PBEsol ΔSCF on r²SCAN+rVV10 geometries gives a surface Mo atom (bonded to 10 Mo, and to 2 C and W of the adsorbate; 0.1 Å above the adsorbate-free surface's top heavy atom) beside the adsorbed product of the step W(CO)6 → W(CO)5* + CO* on Mo(110) (clean surface) (θ = 0.89 nm⁻²) (remark: its lab check passed, but had no case like this; the product may have lower forms) a Mo 3d5/2 core-electron binding energy (CEBE) from EF on a scale anchored to one measured line of 227.81 eV and a ΔBE(Mo 3d5/2) vs. the substrate peak of -0.09 eV.